DFT results

Y7Au2Te2 (space group Imm2), Ag substituting for Au, 1 in 6
functional: r2SCAN+rVV10+SOC
remark: doubtful: it includes the strain energy of another functional's geometry
substitution energy E<sub>sub</sub>: 1.57 eV

Sn<sub>4</sub>S<sub>5</sub> (001) surface (space group I4/m), film thickness 5.5 Å
functional: HSE
remark: doubtful: it includes the strain energy of another functional's geometry
specific surface energy: 0.11 J/m²

CaCuSb (space group P6<sub>3</sub>/mmc), neutral point defect Va<sub>Sb</sub>, 24-atom supercell, referenced to the pure elements
functional: HSE
remark: doubtful: it includes the strain energy of another functional's geometry
E<sub>form</sub>: 3.72 eV

CrRu<sub>5</sub> (010) surface (space group Cm), film thickness 4.0 Å
functional: r²SCAN
electronic density of states near the Fermi level (within about 0.2 eV): 1.142 states/eV per atom

K2HfH6 (space group P-62m), (10-10) surface, 16.3 Å film
functional: WC
VBM depth below vacuum: 3.95 eV

calcite-type AlBO3 (space group R-3c), Ni substituting for Al, 1 in 8
functional: GGA-PBEsol
computed largest energy gap near the Fermi level: 3.899 eV
computed HOMO-LUMO gap: 0.000 eV

LaZn<sub>4</sub> (110) surface (space group Cmcm), film thickness 10.6 Å
functional: r²SCAN
avg. NN distance r<sub>NN</sub>: 2.636 Å
film thickness (nucleus to nucleus): 8.612 Å
minimum interatomic distance: 2.464 Å

Cd<sub>3</sub>S<sub>2</sub>Se (space group Fdd2), point defect Sb<sub>Se</sub>, 1 out of 4
functional: PBEsol+D3(BJ)
remark: doubtful: the moment doesn't fit the electron count, so bands are partly filled on this k-mesh
total spin moment m<sub>s</sub> of the cell: 0.774 μ_B
maximum spin magnetic moment on a single atom: 0.344 μ_B

K<sub>2</sub>Mg<sub>2</sub>AsBi (space group P4mm)
functional: r²SCAN
Hill shear modulus: 17.06 GPa
Hill-averaged Young's modulus: 41.84 GPa
C11: 61.69 GPa
C12: 7.47 GPa
C13: 13.90 GPa
C33: 38.70 GPa

ZrV<sub>2</sub>O<sub>7</sub> (space group Pa-3), point defect In<sub>Zr</sub>, 1 out of 4
functional: r²SCAN
lattice constant a: 8.935 Å
doped-site bond distance d<sub>avg</sub>, averaged over the 6 nearest neighbours: 2.129 Å
relative variation of the volume per atom: 0.700 %

Ti2Ru5Al3 (space group P2/m), (110) surface, 11.1 Å film
functional: r²SCAN
specific surface energy: 2.88 J/m²

NbVCo<sub>2</sub> (110) surface (space group P4/mmm), film thickness 3.9 Å
functional: GGA-PBEsol
computed electronic band gap: 0.00 eV

TaNiAl6 (space group C2)
functional: GGA-PBEsol
cell volume per atom: 14.9 Å^3/atom

Sc2Ru4GaAl (space group P4/mmm), Sn substituting for Ga, 1 in 4
functional: HSE
electronic density of states near the Fermi level (within about 0.4 eV): 0.722 states/eV per atom

InGa5BAs7 (space group R3m), Cd substituting for In, 1 in 4
functional: r²SCAN
remark: doubtful: the moment doesn't fit the electron count, so bands are partly filled on this k-mesh
total spin moment m<sub>s</sub> of the cell: 0.788 μ_B
maximum spin magnetic moment on a single atom: 0.095 μ_B

Sc2MnS4 (space group Fd-3m), neutral Mn-on-Sc antisite, 28-atom cell
functional: r²SCAN
remark: not the ground state
total spin moment m<sub>s</sub> of the cell: 24 μ_B
maximum spin magnetic moment on a single atom: 4.367 μ_B

AgAlO<sub>2</sub> (space group P6<sub>3</sub>/mmc), point defect Ru<sub>Al</sub>, 1 out of 8
functional: r²SCAN
total spin moment m<sub>s</sub> of the cell: 1 μ_B
maximum spin magnetic moment on a single atom: 0.714 μ_B

CaZnSO (space group Pmm2)
functional: GGA-PBEsol
remark: doubtful
hole effective mass (harmonic mean over directions): 0.582 m_0

hexagonal La<sub>2</sub>O<sub>3</sub> (space group P-3m1), point defect H<sub>O</sub> (4-fold site), 1 out of 27
functional: HSE
remark: doubtful
total spin moment m<sub>s</sub> of the cell: 1 μ_B

BaCu<sub>2</sub>Sb<sub>2</sub> (100) surface (space group P4/nmm), film thickness 6.9 Å
functional: HISS
electronic density of states near the Fermi level (within about 0.2 eV): 0.358 states/eV per atom

ZrCu<sub>2</sub>Sn (space group P6<sub>3</sub>/mmc)
functional: HSE
electronic density of states near the Fermi level (within about 0.4 eV): 0.190 states/eV per atom

Pt<sub>5</sub>NiGeSi<sub>2</sub> (space group Amm2)
functional: r2SCAN+rVV10
electronic density of states near the Fermi level (within about 0.2 eV): 0.220 states/eV per atom

Ti<sub>2</sub>NbVO<sub>8</sub> (space group Immm), point defect Zr<sub>Ti</sub>, 1 out of 8
functional: r²SCAN
lattice constant a: 6.015 Å
length of lattice vector b: 6.559 Å
length of lattice vector c: 6.611 Å
doped-site bond distance d<sub>avg</sub>, averaged over the 6 nearest neighbours: 2.080 Å
relative variation of the volume per atom: 1.484 %

Ti<sub>3</sub>MoS<sub>4</sub>Se<sub>2</sub>Te<sub>2</sub> (space group Cm)
functional: HSEsol
net magnetic moment μ: 0.17 μB/atom